SCAN predicts that rhombohedral GaBAsSb [R3m] (under 1 GPa) has a calculated band gap of 0.00 eV. HSE06 predicts that wurtzite InN has a calculated band gap of 0.59 eV. When InN (P63mc) is measured, the band gap is 0.7 eV (300 K, direct). r2SCAN gives monoclinic SnZnO3 [P2/c] a calculated band gap of 0.00 eV. When SnZnO3 (phase not stated) is measured, the band gap is 3.5 eV (1e+20 carriers per cm³). HSE06 predicts that orthorhombic In2Ca2O5 [Pmm2] has a calculated band gap of 2.69 eV. revTPSS gives WAl2 [Fm-3m] a calculated band gap of 0.00 eV. LDA predicts that InAl4PN6 [P3m1] (on the lattice of InAl4BN6) has a calculated band gap of 0.00 eV. WC predicts that RhCd2 [P4/mmm] has a calculated band gap of 0.00 eV. GW (G0W0@PBE) gives hexagonal AlGaSc2O6 [P-6m2] (-2.4% (0001) biaxial strain) a calculated band gap of 5.32 eV. PBEsol predicts that hexagonal BN [P63/mmc] ((0001)-plane biaxial strain: +3.6%, cell clamped out of plane) has a calculated band gap of 3.22 eV. Measurements on unstrained BN (h-BN, P63/mmc) find a band gap of 6.1 eV. PBEsol gives Pb6SSe2Te3 [C2/m] (+3.6% biaxial strain in the (001) plane, other dimensions held) a calculated band gap of 0.47 eV. WC gives hexagonal TeMoN2Br2 [P-6m2] a calculated band gap of 0.00 eV. HSE06@PBE predicts that Na3As-type K3As [P63/mmc] has a calculated band gap of 0.65 eV. HSE06@PBE gives hexagonal ReSr3H7 [P63/mmc] a calculated band gap of 1.74 eV. GW (G0W0@LDA) predicts that antifluorite Li2S (+3.6% (110) biaxial strain) has a calculated band gap of 5.01 eV. PBE predicts that Rb4NCl [C2/m] (-3.6% biaxial strain in the (001) plane) has a calculated band gap of 0.00 eV. PBE predicts that GeSi2O6 [C2/c] (on the lattice of TiSi2O6) has a calculated band gap of 2.83 eV.